Simulation summary

Compound	System	Theory	Remark	Vertical ionization energy [eV]	Adiabatic ionization energy [eV]	Vertical electron affinity [eV]	Adiabatic electron affinity [eV]	Anion vertical detachment energy [eV]
gaseous SbH2	name: antimony dihydride	r2SCAN-D4//ωB97X-D3(BJ)	not checked against measurements	8.87	8.88	1.25	1.27	1.26